Simulation summary

The vacancy–vacancy complex (V_As–V_Ga) in zinc-blende GaAs (in its lowest form at each charge) was studied in r2SCAN meta-GGA, where its relaxation volume (charge +1, Fermi level at the valence band top) equals 2.7 Å³, its relaxation volume (charge +1, Fermi level at the conduction band bottom) equals 20.4 Å³, its slope of the formation energy with tensile biaxial strain in the (001) plane (charge +1, Fermi level at the valence band top, minimum over orientations) equals -47 meV/%, its slope of the formation energy with tensile biaxial strain in the (001) plane (charge +1, Fermi level at the valence band top, maximum over orientations) equals 3 meV/%, its slope of the formation energy with tensile strain under uniaxial stress along [110] (charge +1, Fermi level at the valence band top, minimum over orientations) equals -45 meV/% and its slope of the formation energy with tensile strain under uniaxial stress along [110] (charge +1, Fermi level at the valence band top, maximum over orientations) equals 11 meV/%. an uncharged 180° domain wall in a CuInP2S6-type monolayer of CuInP2S6 (started between two rows of mobile ions, two walls per 2 cells) was studied in r2SCAN+rVV10 (remark: not checked against measurements; the wall may be at a saddle, and functionals differ widely), where its wall energy (negative if stripes are preferred) equals -6.15 meV/Å and its peak polar displacement between the walls as a share of the uniform layer's equals 1.01. Within LAK on r2SCAN geometries, a Zn atom (neighbours O at 1.83, 1.93 and 2.02 Å; nearest metal Zn at 2.80 Å; 3.68 Å from the defect) at an O vacancy holding one H (charge 0; as H on metal; the missing O was bonded to 4 Zn; nearest metals Zn at 1.7 Å, Zn at 2.1 Å, Zn at 2.2 Å, Zn at 2.7 Å and Ga at 3.2 Å) in amorphous Ga-Zn oxide (Ga:Zn = 1:5) (remark: not checked against measurements; a learned potential made the glass; it may ionize in a larger cell; the isotropic part lacks core polarization; this form is never the stable one in HSE06) is found to have an isotropic ⁶⁷Zn hyperfine coupling of 29.5 MHz, a principal ⁶⁷Zn hyperfine value (smallest in size) of 28.9 MHz, a principal ⁶⁷Zn hyperfine value (middle in size) of 29.0 MHz and a principal ⁶⁷Zn hyperfine value (largest in size) of 30.6 MHz. The reaction O-H* + MoO2Cl2 → O-MoOCl2(OH)* at a full inhibitor layer of trimethoxy(propyl)silane (bound by Si(nPr)(OMe)3 + H* → SiC5H13O2* + CH4O; 1.8 per nm²) on TiN(111) with a full monolayer of O at the next-layer N lattice sites and 1/3 ML H bonded to O (1.62 nm² cell, gas at 10 Pa) was studied in transition-state theory on rev-vdW-DF2//r2SCAN+rVV10 (remark: not checked against measurements; from a constrained structure, not a true saddle; the adsorbed precursor is ionized, so this holds only at about one per cell; with estimated vibrations), where its log10 of the rate constant of the reaction from the adsorbed state in s⁻¹ (400 °C) equals 11.7. Within scalar-relativistic r2SCAN, a free pair of neutral germanium and tantalum atoms (lowest electronic state found, spin-unrestricted) is found to have an expectation value of S² (0.35 Å apart) of 0.76, an expectation value of S² (0.4 Å apart) of 0.76, an expectation value of S² (0.45 Å apart) of 0.75, an expectation value of S² (0.5 Å apart) of 0.76, an expectation value of S² (0.6 Å apart) of 0.76 and an expectation value of S² (0.7 Å apart) of 0.75. Interstitial F next to interstitial F in InGaZnO4 (P2/m) (Ga and Zn ordered in rows, charge -1, spin 1/2, about Cs symmetry, nucleus: Ga with 1 F at 1.89 Å and 5 O at 1.91 to 2.11 Å, 1.91 Å from the atom with the most spin, mean of 2 alike) was studied in r2SCAN on HSE06 geometries (remark: this charge is never the stable one), where its quadrupole coupling eQVzz/h of ⁶⁹Ga equals -23.4 MHz and its net spin on the atom (in its Voronoi cell) equals -0.007 electrons. the HF-aided breaking of the Si-Cl bond of Si(OH)3-Cl by H2O under aqueous conditions (3 further explicit waters, etchant at 1 mol/L, direct path with no adduct) was studied in ωB97M-V/C-PCM//B3LYP-D4 (remark: this method missed its lab check), where its Gibbs energy barrier at 25 °C (largest rise from the reactants or any minimum reached first) equals 52.9 kJ/mol and its log10 of the Eyring rate per bond in s⁻¹ (25 °C, 1 mol/L of etchant) equals 3.5. a complex of added fluorine and a trivalent carbon center (back-bonded to three Si) near the interface in SiO2-covered 4H-SiC(11-20) (0.9 Å into the 4H-SiC from interface 1) was studied in HISS (remark: one site in one model; the site was built around H, so may be tight; a lower structure may be missing; not checked against measurements), where its passivation reaction energy (negative if exothermic) exchanging atoms with F2 molecules (Fermi level at mid-gap of 4H-SiC) equals -2.96 eV and its passivation reaction energy (negative if exothermic) from HF, releasing 1/2 H2 (Fermi level at mid-gap of 4H-SiC) equals 0.08 eV. Within PBE0-D3(BJ)/SMD//B3LYP-D4, acid hydrolysis of the Si–O bond in the SiO2 cluster model Si(OSiH3)3-OH by aqueous H3O⁺ (3 further explicit waters, etchant at 1 mol/L, associative path) (remark: this method missed its lab check; the change with temperature is unreliable; probably too high, as the hydronium must stay beside the bond) is found to have a log10 of the Eyring rate per bond in s⁻¹ (80 °C, 1 mol/L of etchant) of -0.7 and a log10 of the Eyring rate per bond in s⁻¹ (160 °C, 1 mol/L of etchant) of 0.1. Within ωB97X-D3(BJ), gaseous BH2Ph⁻ (doublet, anion of: phenylborane) is found to have a B-H distance (center to ligand) of 1.219 Å, a B-C distance (center to ligand) of 1.513 Å, a C-B-H angle of 121 degrees and a H-B-H angle of 118 degrees. HfCl4 adsorbed on a full inhibitor layer of butanoic acid (bound by nPrCOOH + OH* → C4H7O2* + H2O; 3.4 per nm²), less one molecule per cell, on amorphous SiO2 with 4.1 OH/nm² (1.45 nm² cell, gas at 10 Pa) was studied in transition-state theory on rev-vdW-DF2//r2SCAN+rVV10 (remark: not checked against measurements; one patch of a glass that a learned potential made; the slab has a lower form; with estimated vibrations), where its log10 of the equilibrium fractional coverage by the intact molecule, ignoring reactions (250 °C) equals 0.0. A surface Al atom (bonded to 3 O, and to C of the adsorbate; 0.2 Å above the adsorbate-free surface's top heavy atom) beside intact adsorbed CO on clean α-Al2O3(0001) surface (coverage 0.73 per nm²) was studied in r2SCAN ΔSCF on r2SCAN+rVV10 geometries (remark: its calibration, in a metal, may not carry over), where its core-level Al 2p3/2 binding energy (from the vacuum level of the adsorbate-free surface, calibrated to one measured line) equals 78.80 eV.